DFT results

PW6B95-D3(BJ)//ωB97X-D3(BJ) gives the gas-phase reaction WCl5 + SiF(OH)(OSiH3)2 → W(OSiF(OSiH3)2)Cl4 + HCl (second reactant: a molecular model of a silanol beside a fluoride; surface modeled: silica) (remark: not checked against measurements; strong spin-orbit coupling is left out) a ΔH_rxn at 298 K of -46.1 kJ mol⁻¹.